Computed values

With r2SCAN+rVV10, we obtain for the Zn(0001)–Al-terminated Ti3AlC2(0001) interface a reversible work per unit area to separate the interface into two free surfaces of 1.85 J/m² and an equilibrium interface separation deq of 2.29 Å.
Calculations on Ba3As2O8(0001) with an AgAlS2(103) overlayer with r2SCAN+rVV10 yield a work per unit area to separate the interface into two free surfaces of 0.406 J/m², a minimum distance across the interface d_min of 2.17 Å and an interfacial dipole energy of 1.68 eV.
With r2SCAN+rVV10, we obtain for Ni3P(110) with a TiW(100) [bcc (100)] overlayer, fit 2 a work per unit area to separate the interface into two free surfaces of 3.83 J/m², a minimum distance across the interface d_min of 2.36 Å and a contact potential difference Φ(TiW) − Φ(Ni3P) of -1.07 eV.
Calculations on P63/mmc BN(0001) on I-42d CuAlS2(110), fit 2 with r2SCAN+rVV10 yield a work per unit area to separate the interface into two free surfaces of 0.257 J/m², a minimum distance across the interface d_min of 3.21 Å and an interfacial dipole energy of -0.166 eV.
Calculations on AlP(110) with a ZnO(11-20) overlayer with r2SCAN+rVV10 yield a work per unit area to separate the interface into two free surfaces of 1.56 J/m², a minimum distance across the interface d_min of 1.76 Å and an interfacial dipole energy of -0.584 eV.
With r2SCAN+rVV10, we obtain for RbHoSe2(0001) with a ZnTe(110) overlayer, fit 2 a work per unit area to separate the interface into two free surfaces of 0.142 J/m², a minimum distance across the interface d_min of 3.48 Å and an interfacial dipole energy of 1.43 eV.
Calculations on CaS(100) with a TiIr3(100) overlayer with r2SCAN+rVV10 (remark: this method failed a lab check: work of separation) yield a work per unit area to separate the interface into two free surfaces of 1.79 J/m².
Calculations on AlInN2(100) [wurtzite (11-20)] with a SiS2(010) overlayer with r2SCAN+rVV10 yield a work per unit area to separate the interface into two free surfaces of 0.534 J/m², a minimum distance across the interface d_min of 2.62 Å and an interfacial dipole energy of -1.24 eV.
With r2SCAN+rVV10, we obtain for RbHoSe2(10-11) with a RbBr(110) overlayer a work per unit area to separate the interface into two free surfaces of 0.354 J/m², a minimum distance across the interface d_min of 3.04 Å and an interfacial dipole energy of -0.133 eV.
With r2SCAN+rVV10, we obtain for LaOBr(001) with a ZrSiO4(110) overlayer a work per unit area to separate the interface into two free surfaces of 0.186 J/m², a minimum distance across the interface d_min of 3.10 Å and an interfacial dipole energy of 0.0712 eV.
With r2SCAN+rVV10, we obtain for F-43m AgI(110) on Fm-3m NaH(100) a work per unit area to separate the interface into two free surfaces of 0.445 J/m², a minimum distance across the interface d_min of 1.74 Å and an interfacial dipole energy of 2.07 eV.
With r2SCAN+rVV10, we obtain for Cu(100) with a β-W(100) overlayer a work per unit area to separate the interface into two free surfaces of 4.77 J/m², a minimum distance across the interface d_min of 2.48 Å and a contact potential difference Φ(W) − Φ(Cu) of 0.552 eV.
Calculations on SiC(110) (F-43m) with a GeS(100) overlayer with r2SCAN+rVV10 yield a work per unit area to separate the interface into two free surfaces of 2.00 J/m², a minimum distance across the interface d_min of 2.01 Å and an interfacial dipole energy of -0.862 eV.
Calculations on F-43m GaSb(110) on P-4m2 InGaSb2(112) [zincblende (110)], fit 2 with r2SCAN+rVV10 yield a work per unit area to separate the interface into two free surfaces of 1.27 J/m², a minimum distance across the interface d_min of 2.65 Å and an interfacial dipole energy of 0.0681 eV.
With r2SCAN+rVV10, we obtain for CuGaS2(110) with a RbCl(110) overlayer a work per unit area to separate the interface into two free surfaces of 0.319 J/m², a minimum distance across the interface d_min of 2.29 Å and an interfacial dipole energy of -1.88 eV.
Calculations on CuInS2(110) with a SrCN2(01-12) overlayer with r2SCAN+rVV10 yield a work per unit area to separate the interface into two free surfaces of 0.933 J/m², a minimum distance across the interface d_min of 2.17 Å and an interfacial dipole energy of -2.28 eV.
With r2SCAN+rVV10, we obtain for trigonal Pr2O3(0001) with a La2O2S(0001) overlayer a work per unit area to separate the interface into two free surfaces of 1.97 J/m², a minimum distance across the interface d_min of 2.44 Å and an interfacial dipole energy of 0.00435 eV.
With r2SCAN+rVV10, we obtain for cubic ZnS(110) with a CoAl(110) overlayer (remark: this method failed a lab check: work of separation) a work per unit area to separate the interface into two free surfaces of 1.25 J/m².
With r2SCAN+rVV10, we obtain for PbF4(001) with a MoB(001) overlayer (remark: this method failed a lab check: work of separation) a work per unit area to separate the interface into two free surfaces of 1.82 J/m².
With r2SCAN+rVV10, we obtain for K2Se(110) with a cubic ZnS(110) overlayer a work per unit area to separate the interface into two free surfaces of 0.631 J/m², a minimum distance across the interface d_min of 2.51 Å and an interfacial dipole energy of 2.61 eV.
Calculations on Ba3SiO5(110) with a NaMgF3(010) overlayer with r2SCAN+rVV10 yield a work per unit area to separate the interface into two free surfaces of 1.39 J/m², a minimum distance across the interface d_min of 1.95 Å and an interfacial dipole energy of 0.749 eV.
With r2SCAN+rVV10, we obtain for BaTe(100) with a LiCl(100) overlayer a work per unit area to separate the interface into two free surfaces of 0.314 J/m², a minimum distance across the interface d_min of 2.87 Å and an interfacial dipole energy of 0.295 eV.
Calculations on AlSb(100) with a HoRh(100) overlayer, fit 2 with r2SCAN+rVV10 (remark: this method failed a lab check: work of separation) yield a work per unit area to separate the interface into two free surfaces of 3.08 J/m².
Calculations on V2O5(001) with a HfS2(0001) overlayer with r2SCAN+rVV10 yield a work per unit area to separate the interface into two free surfaces of 0.200 J/m², a minimum distance across the interface d_min of 3.12 Å and an interfacial dipole energy of -0.739 eV.
With r2SCAN+rVV10, we obtain for F-43m ZnS(110) on Pm-3m LaAlO3(110), fit 2 a work per unit area to separate the interface into two free surfaces of 0.609 J/m², a minimum distance across the interface d_min of 1.99 Å and an interfacial dipole energy of 0.895 eV.
With r2SCAN+rVV10, we obtain for CaO(100) with a cubic TaN(100) overlayer (remark: this method failed a lab check: work of separation) a work per unit area to separate the interface into two free surfaces of 0.866 J/m².
With r2SCAN+rVV10, we obtain for CaSe(100) with a SrSnO3(010) overlayer a work per unit area to separate the interface into two free surfaces of 1.98 J/m², a minimum distance across the interface d_min of 2.38 Å and an interfacial dipole energy of -0.626 eV.
Calculations on Nb3Au(100) with a ScS(100) overlayer with r2SCAN+rVV10 yield a work per unit area to separate the interface into two free surfaces of 2.12 J/m², a minimum distance across the interface d_min of 2.40 Å and a contact potential difference Φ(ScS) − Φ(Nb3Au) of -1.10 eV.
Calculations on DyH2(111) with a bcc W(110) overlayer with r2SCAN+rVV10 yield a work per unit area to separate the interface into two free surfaces of 2.71 J/m², a minimum distance across the interface d_min of 1.89 Å and a contact potential difference Φ(W) − Φ(DyH2) of 1.96 eV.
With r2SCAN+rVV10, we obtain for Ba3V2O8(0001) with an Ag(111) overlayer (remark: this method failed a lab check: work of separation) a work per unit area to separate the interface into two free surfaces of 0.440 J/m².
With r2SCAN+rVV10, we obtain for Mo(110) on ZnO(10−10) (wurtzite structure) (remark: this method failed a lab check: a work of adhesion's change between two substrates) a reversible work per unit area to separate the interface into two free surfaces of 2.30 J/m², an adhesion work (no more than twice the surface energy of the metal) of 2.30 J/m² and a wetting angle θ of 109 deg.
Calculations on Ca3WO6(001) with a CdF2(110) overlayer with r2SCAN+rVV10 yield a work per unit area to separate the interface into two free surfaces of 1.52 J/m², a minimum distance across the interface d_min of 2.07 Å and an interfacial dipole energy of 0.478 eV.